Calculations on boron on the nitrogen site next to a beryllium dopant on a boron site in h-BN with r²SCAN yield a trap level Et − Ev (0/-) of 2.43 eV and a trap level Et − Ev (-/2-) of 3.79 eV.